First-principles data

amorphous indium gallium zinc oxide with an atomic ratio of In:Ga:Zn = 2:1:2, Zn atom (with a share of the trapped electrons; neighbours O at 1.95, 2.01 and 2.07 Å; nearest metal Ga at 2.41 Å; 1.89 Å from the defect) at an O vacancy holding one H (charge -1; as H on metal; the missing O was bonded to 1 In, 1 Ga and 1 Zn; nearest metals Ga at 1.8 Å, Zn at 1.9 Å, Zn at 2.5 Å, In at 2.7 Å and Ga at 3.6 Å) by r²SCAN ΔSCF (remark: not checked against measurements; a learned potential made the glass; it may ionize in a larger cell; metals trap two of the electrons, and in HSE06 such forms are almost never as stable as charge +1; without the cell's charged background, about 0.2 eV higher per unit of positive charge) -> XPS chemical shift ΔEb of the Zn 2p level relative to its mean in the defect-free film -0.39 eV